According to HSE06, V(O)-V(O) in hexagonal lanthanum(III) oxide (charge -2, spin 1, on the O site with 6 La at a mean 2.73 Å and the O site with 4 La at a mean 2.39 Å, about Cs symmetry, nucleus: La with 6 O at 2.34 to 2.73 Å, 6.73 Å from the atom with the most spin, mean of 2 alike) has a net spin within the atom's Voronoi cell of 0.010 electrons, a p-orbital spin population in the atom's PAW sphere of 0.001 electrons and a Nd↑ − Nd↓ in the atom's PAW sphere of 0.002 electrons.
According to one-shot HSE06 on r2SCAN+rVV10 orbitals and geometries, a substrate-free HfO2 film with a thickness of 6 cation layers, cut parallel to the (100) plane of the polar Pca21 crystal (top and bottom surfaces each losing 1 O per 25 Å² cell and gaining 2 F per O lost, polar direction c) (remark: not checked against measurements; the k-mesh can miss a band edge) has an electron affinity E_vac − EC (bulk EC, avg. of both faces) of 2.81 eV.
At the r²SCAN level, an O atom (bonded to 2 Ga and 1 Zn; 3.40 Å from the defect) at an O vacancy holding one H (charge -1; as H on metal; the missing O was bonded to 1 Ga and 3 Zn; nearest metals Zn at 1.4 Å, Zn at 1.4 Å, Zn at 1.6 Å, Zn at 3.4 Å and Zn at 3.4 Å) in amorphous oxide with a metal composition of In:Ga:Zn = 1:3:6 (remark: such values missed their lab check; a learned potential made the glass; metals trap two of the electrons, and in HSE06 such forms are almost never as stable as charge +1) shows a C_Q(¹⁷O) of 5.07 MHz and an EFG tensor asymmetry of 0.12.
According to ωB97M-V//ωB97X-D3(BJ), the reaction BBr2(SH)(g) → BBr2(g) + SH(g) (remark: not checked against measurements) has a bond strength (BDE, 0 K) of 4.53 eV.
According to CCSD(T)//ωB97X-D3(BJ), the reaction TeO2Br(g) → TeOBr(g) + O(g) (remark: not checked against measurements) has a bond strength (BDE, 0 K) of 2.48 eV.
At the HSE06 level, an O2 molecule at an interstitial site in amorphous InGaZnO with an In:Ga:Zn ratio of 3:1:1 (at the edge of a void, where it stays an S = 1 O2 molecule at net charge 0, neither O attached to a metal atom) (remark: a learned potential made the glass; not checked against measurements, and a related check on crystals missed; one site in one model) shows an effective correlation energy U of 0.54 eV.
At the RPBE level, carbon diffusing interstitially in nickel (Fm-3m) (FM, at the highest saddle point for 3D diffusion, C coordinated by 4 Ni) shows a minimum C-Ni distance of 1.75 Å, a C offset from the nearest ideal Ni position of 1.54 Å and a carbon hopping distance of 2.51 Å.
According to PBE0-D3(BJ)/SMD//B3LYP-D4, the aqueous cleavage of the Si-O bond of Si((CH2)3NH2)(OH)2-OSiH3 (a cluster model of a low-k film or a silane's monolayer) by water (associative pathway in pure water, 3 extra explicit H2O) (remark: this method missed its lab check; in ωB97M-V/SMD it lies below a neighboring minimum, so is no barrier from that side) has a Gibbs free energy of the second transition state (H transfer) relative to the separated reactants at 25 °C of 60.3 kJ mol⁻¹.
According to r2SCAN + one-dimensional multiphonon theory with HSE06 coupling, Hg(Si) in 4H-silicon carbide (Si_h site, net magnetic moment 1 μB when the charge is -1 and 0 μB when it is -2) (remark: other routes probably dominate; such values missed their lab check badly, and real capture can be far faster) has a σn(T = 300 K) for direct multiphonon capture of an electron at a defect of charge -1 of 1.3e-23 cm².
At the rev-vdW-DF2 level, SiH4/Mo(111) (remark: this method missed its lab check; some starts fell apart, so it may be short-lived) shows an adsorption energy E_ads (negative = bound) of -1.35 eV.
At the r²SCAN level, Si on Ga's site next to a vacancy of In in InGaZnO4 (P2/m) (Ga and Zn ordered in rows, charge -2, C1 symmetry, atom: the defect's Si, with 4 O as neighbours) shows a maximum eigenvalue of the atom's 3×3 on-site Hessian block (all other atoms frozen) of 41.8 eV/Å², an on-site force constant along the intermediate principal axis (all other atoms fixed) of 40.9 eV/Å² and an on-site IFC (softest axis, other atoms fixed) of 35.4 eV/Å².
At the transition-state theory on r2SCAN+rVV10 level, the reaction Mo(CO)6 → MoC6O6(NH2)* (in which the surface's Si-N bond parts, with what it took from the surface in brackets) at a full inhibitor layer of pivalic acid (bound by tBuCOOH + NH2* → C5H9O2* + NH3; 3.4 per nm²), less one molecule per cell, on a-Si3N4 surface bearing 4.3 NH2 groups and 4.3 NH groups per nm² (1.16 nm² surface unit cell, gas-phase pressure of 10 Pa) (remark: not checked against measurements; its edge-sharing tetrahedra may be unusually reactive; one patch of a glass that a learned potential made; the product can fall back, so it assumes a further step that takes 1 s; the slab has a lower form; with estimated vibrations) shows a log10 of net reaction events per site per second at 150 °C, disregarding competing reactions of -22.5, a log10 of net reaction events per site per second at 250 °C, disregarding competing reactions of -18.8 and a log10 of net reaction events per site per second at 350 °C, disregarding competing reactions of -17.8.
At the HSE06 level, Sn(Ge)-V(Ge) in germanium (spin state with total moment 1 μB for defect charge -1 and 0 μB for defect charge -2) (remark: it has rearranged away from the named sites; depends on the cell's size; such values missed their lab check) shows a reorganisation energy λ for q = -1, starting at the q = -2 equilibrium geometry of 0.02 eV, a Huang–Rhys factor S for relaxation in charge state -1 from the geometry of charge state -2 of 1.2, an effective harmonic phonon energy of the q = -1 potential energy curve in the -1/-2 configuration coordinate diagram of 17 meV, a reorganisation energy λ for q = -2, starting at the q = -1 equilibrium geometry of 0.02 eV, a Huang–Rhys factor S for relaxation in charge state -2 from the geometry of charge state -1 of 1.3 and an effective harmonic phonon energy of the q = -2 potential energy curve in the -1/-2 configuration coordinate diagram of 18 meV.
At the HSE06-D3(BJ)//r2SCAN+rVV10 with a CCSD(T) cluster correction level, the etch step (*O)SiF3 + FNO(g) → *ONO + SiF4(g) (FNO breaking the last Si-O back bond; once the site has reacted with 1 HF) on amorphous SiO2 with 4.1 F per nm² (at the Si that starts bonded to F at 1.56, F at 1.57, F at 1.57 and O at 1.61 Å, whose 1.61 Å bond breaks, 1.45 nm² cell) (remark: r2SCAN+rVV10 missed its lab check on barriers; a lower path may exist; one patch of a glass that a learned potential made; one site of one small amorphous model; the surface is metastable, as it has a lower form) shows an activation barrier relative to the adsorbed reactants of 0.48 eV, a transition-state energy relative to the separated reactants of 0.31 eV and a transition-state energy relative to the adsorbed products of 0.63 eV.
At the transition-state theory on RPBE//r2SCAN+rVV10 level, the reaction AsH3(g) → AsH2* + H* (dissociative adsorption) at two neighbouring rebonded atoms at a step's foot (bare Si and bare Si) on clean Si(001)-2×1 with rebonded SB steps (4.73 nm² cell) (remark: r2SCAN+rVV10 missed its lab check on barriers; the steps were kept buckled, though a level form with spins is lower in some methods) shows a log10(rate/s⁻¹) per free site from the gas at 1 Torr, 400 °C of 1.5, a log10(rate/s⁻¹) per free site from the gas at 1 Torr, 600 °C of 1.8, a log10(rate/s⁻¹) per free site from the gas at 1 Torr, 800 °C of 2.0 and a log10(rate/s⁻¹) per free site from the gas at 1 Torr, 1000 °C of 2.2.
At the PBEsol + Boltzmann transport with electron-phonon scattering level, PbTaSe2 (P-6m2) (remark: the same calculation in r2SCAN missed its lab check; the lattice has imaginary phonons at 295 K in one or more functionals) shows a phonon-limited electrical resistivity along a at 295 K of 32.5 uOhm cm, an electrical resistivity due to phonon scattering at 295 K, current along c of 94.6 uOhm cm, a phonon-limited electrical resistivity at 295 K from the direction-averaged conductivity of 41.6 uOhm cm and an EMFP at 295 K (ρλ product / phonon-limited resistivity) of 4.90 nm.
At the r2SCAN-D4//ωB97X-D3(BJ) level, the gas-phase dissociative electron attachment e⁻ + RuMeCl → RuMe + Cl⁻ (remark: not checked against measurements; a ground state's spin is unsure) shows a thermodynamic threshold energy at 0 K of 0.25 eV.
At the r²SCAN level, an O atom (bonded to 3 In and 1 Ga; to 2 In and 1 Ga without the defect; 2.71 Å from the defect) at an O vacancy holding one H (charge -1; as H on metal; the missing O was bonded to 3 In and 1 Ga; nearest metals In at 1.7 Å, Ga at 2.2 Å, In at 2.2 Å, Ga at 2.5 Å and Ga at 3.5 Å) in amorphous ternary oxide containing indium and gallium in a mole ratio of 2 to 1 (remark: not checked against measurements; a learned potential made the glass; metals trap two of the electrons, and in HSE06 such forms are almost never as stable as charge +1; without the cell's charged background, about 0.2 eV higher per unit of positive charge; with the core hole its sign may differ) shows an initial-state O 1s core-level binding energy shift relative to the O average in the defect-free film of -0.13 eV and an initial-state ΔBE(O 1s) vs. the same atom without the defect of 0.23 eV.
At the ωB97M-V//ωB97X-D3(BJ) level, the gas-phase ion-pair formation e⁻ + YH(OEt)2 → Y(OEt)2⁺ + H⁻ + e⁻ (remark: not checked against measurements) shows a thermodynamic threshold energy at 0 K of 7.60 eV.
According to TASK on r2SCAN geometries, the I2 stacking fault on (0001) in beryllia (P63mc) (ε∥ = +2% (biaxial, in-plane, tension positive), repeat distance 48 Å) (remark: not checked against measurements) has a calculated band gap of the perfect crystal of 9.482 eV.
According to RPBE + transition-state theory with r2SCAN vibrations, vanadium trialuminide (I4/mmm) (stoichiometric composition, Strukturbericht D0_22) (remark: the same calculation in r2SCAN missed its lab check on diffusion in compounds; uses lower magnetic states in which it wasn't relaxed; a lower path may exist) has an Ea of the formula-unit net-transport diffusivity (not tracer) at 300 °C, ⊥ c of 3.61 eV, a log10[Df.u. (cm² s⁻¹)] for net mass transport, not tracer diffusion, at 100 °C, ⊥ c of -48.3, a log10[Df.u. (cm² s⁻¹)] for net mass transport, not tracer diffusion, at 300 °C, ⊥ c of -31.3 and a log10[Df.u. (cm² s⁻¹)] for net mass transport, not tracer diffusion, at 400 °C, ⊥ c of -26.6.
At the PBE0-D3(BJ)/SMD//B3LYP-D4 level, hydrolytic Si–N scission mediated by aqueous NH3 in a Si(OH)3-NH2 cluster representing silicon nitride (with 3 extra explicit water molecules and 1 M etchant, via an associative route) (remark: this method missed its lab check; ωB97M-V's Si-N barriers are far below those from measured etch rates) shows a Δ‡G at 25 °C (greatest increase from the reactants or any preceding local minimum) of 43.0 kJ mol⁻¹ and a log10 of the per-bond transition state theory rate in s⁻¹ at 25 °C in 1 M etchant of 5.3.
At the RPBE//r2SCAN+rVV10 level, the reaction Co* + Cl* + CH4(g) → Co(CH3)* + HCl(g) at a top Co atom (originally bonded to 5 Cl) on (10-14) CoCl2 surface (1.49 nm² surface cell) (remark: not checked against measurements; another spin state is close in energy) shows an energy of reaction for ligand uptake of 2.30 eV.
At the r²SCAN level, interstitial H near the interface of GeO2 on Ge(001) (0.8 Å into the amorphous GeO2 from interface 1, bonded to 1 O at charge +1, bonded to 1 O at charge -1, Fermi level at the VBM of Ge, against H2 molecules) (remark: one site in one model; includes a wider rearrangement of the stack; the H stays a proton, with its electrons on the stack's own atoms; not checked against measurements) shows a formation energy for a defect charge of -1 of 0.89 eV.